Q: What does rev-vdW-DF2 give for CHCCO/Rh(100)?
A: The net adsorbate charge (Bader partitioning of the electron density) is -0.41 e, the adsorption-induced work function change at a coverage of one adsorbate per 1.16 nm² is 0.09 eV and the highest-frequency harmonic mode of the adsorbate is 2985 cm-1.

Q: What does r2SCAN+rVV10//rev-vdW-DF2 give for MoO₂Cl₂* → MoO₂Cl* + Cl* on Mo(321) precovered with 5.4 Al/nm² (A = 1.11 nm²) (remark: the same calculation in rev-vdW-DF2 missed its lab check on clean surfaces' barriers; it may split as it lands)?
A: The activation energy from the adsorbed reactant is 0.59 eV.

Task: estimate the HSE06 on r2SCAN geometries result for an O atom (neighbours Zn at 2.03 Å (which has 4 O), In at 2.14 Å (5 O), In at 2.25 Å (6 O), In at 2.29 Å (6 O); 2.67 Å from the defect) at an O vacancy (charge 0; the missing O was bonded to 3 In and 1 Zn; nearest metals In at 1.7 Å, In at 2.2 Å, Zn at 2.3 Å, In at 2.7 Å and Zn at 3.4 Å) in amorphous In-Zn oxide (In:Zn = 2:1) (remark: such values missed their lab check; a learned potential made the glass; it may ionize in a larger cell).
Answer: ¹⁷O quadrupole coupling constant (C_Q) 2.36 MHz and ηQ 0.60

Q: What does DFT-r2SCAN give for an O atom (bonded to 2 In and 1 Ga; 3.24 Å from the defect) at an O vacancy (charge +2; the missing O was bonded to 1 In and 3 Ga; nearest metals Ga at 1.8 Å, Ga at 2.3 Å, In at 2.8 Å, Ga at 3.2 Å and Ga at 3.5 Å) in amorphous oxide of In and Ga in the atomic ratio 1:2 (remark: such values missed their lab check; a learned potential made the glass)?
A: The ¹⁷O quadrupole coupling constant (C_Q) is 6.27 MHz and the ηQ is 0.40.

Q: What does r2SCAN with HSE06 band edges give for Moᵢ in ordered In₀.₂₅Al₀.₇₅As (P4̄3m, #215) (ordered phase of the alloy) (remark: a lower state may be missing; less sure for a partly filled d or f shell; a charge may not be stable; an unsure finite-size correction)?
A: The (+2/+3) triple donor level above the valence band is 0.04 eV and the (+2/+3) triple donor level below the conduction band is 2.11 eV.

Task: estimate the PBE0-D3(BJ)/SMD//B3LYP-D4 result for rupture of the Si–O linkage of Si(OSiH₃)(OH)F-OSiH₃ (a molecular model of SiO₂) on attack by HF together with HCl in water (1 M pre-complexed etchant, +3 explicit H2O, associative route) (remark: this method missed its lab check; the change with temperature is unreliable).
Answer: log₁₀(k_TST/s⁻¹) per bond (80 °C, [preassociated etchant] = 1 M) 2.9

Task: estimate the DFT-r2SCAN result for an O atom (bonded to 1 In and 2 Ga at 1.85 to 2.33 Å) in amorphous oxide of In and Ga in the atomic ratio 1:5 (defect-free, melt-quenched sample 7) (remark: such values missed their lab check; a learned potential made the glass).
Answer: ¹⁷O quadrupole coupling constant (C_Q) 5.63 MHz and ηQ 0.85

Q: What does r2SCAN on HSE06 geometries give for Nb_Si in zinc-blende Si₀.₅Ge₀.₅ (an ordered alloy, charge 0, spin 1/2, about D2d symmetry, nucleus: Si with 4 Ge at 2.39 to 2.40 Å, 3.97 Å from the atom with the most spin, mean of 8 alike)?
A: The net spin within the atom's Voronoi cell is 0.013 electrons.

Q: What does rev-vdW-DF2//r2SCAN+rVV10 give for the removal of one surface atom as YF3(g) on (111)-oriented bixbyite Y₂O₃ fluorinated to 3.1 bridging F per nm² and then covered with 0.5 adsorbed HF per nm² (cell area 1.94 nm²) (remark: not checked against measurements; an upper bound)?
A: The minimum removal energy over the sites sampled, any ligands coming from the surface is 7.66 eV.

Task: estimate the RPBE//rev-vdW-DF2 result for HCOOH* → CHOH* + O* on Ru(0001) precovered with 2.9 CH₂CHCH₂/nm² (A = 1.02 nm²) (remark: any barrier to entering the layer is left out).
Answer: apparent activation energy relative to the gas-phase reactant 1.06 eV

Task: estimate the RPBE on rescaled r2SCAN geometries result for Ta4N3 (I4/mmm).
Answer: E_form -0.75 eV/atom

Task: estimate the r2SCAN+rVV10 result for the reaction N-H* + AlMeCl2 → N-AlCl2* + CH4 (first ligand exchange) on β-Si₃N₄(0001) with NH₂ at 6.0 × 10¹⁴ cm⁻² and NH at 6.0 × 10¹⁴ cm⁻² (simulation cell of area 1.50 nm²).
Answer: calculated band gap of the thin slab before the reaction step (surface states included) 3.70 eV, calculated band gap of the thin slab at the transition state (surface states included) 3.96 eV and calculated post-reaction bandgap of the thin slab with surface states included and any volatile product desorbed 3.37 eV

Q: What does r2SCAN+rVV10 on rev-vdW-DF2 geometries give for an ordered monolayer of the carboxylic acid C12H22O2 (R-COOH → RCOO* + ½ H2, R = undec-10-enyl) on clean tantalum (110) surface (Γ = 5.21 molecules nm⁻², 2/cell) (remark: this kind of calculation missed its lab check; such changes were mostly too negative; a carboxylate has bent over, and binds through its carbon too)?
A: The ΔΦ is -1.12 eV.

Task: estimate the ωB97X-D3(BJ) result for the gas-phase abstraction Pt(MeCp)(CH3)3 + Cl → Pt(cyclo[C(CH2)CHCHCHCH])(CH3)3 + HCl.
Answer: entropy change of the reaction at 298 K and 1 bar 23.4 J/(mol K)

Q: What does rev-vdW-DF2//r2SCAN+rVV10 give for the reaction 1/2 F2(g) → F(surface) on F-covered Au(100) at a coverage of 3.0 F atoms/nm², starting from the clean surface (cell area 1.34 nm²) (remark: r2SCAN+rVV10 missed its lab check)?
A: The mean ΔE_rxn from zero up to this coverage is -2.00 eV and the ΔEr averaged over the coverage interval starting at 0.7 nm⁻² and ending at this coverage is -2.00 eV.

Q: What does r2SCAN on HSE06 geometries give for a La_Zr-Y_Zr pair in ordered Hf₀.₅Zr₀.₅O₂ (Pc, #7) (polar orthorhombic phase, Hf and Zr in alternate (001) planes, charge -1, spin 1/2, about C1 symmetry, nucleus: Hf with 7 O at 2.03 to 2.26 Å, 2.06 Å from the atom with the most spin) (remark: this charge is never the stable one)?
A: The net spin within the atom's Voronoi cell is -0.011 electrons.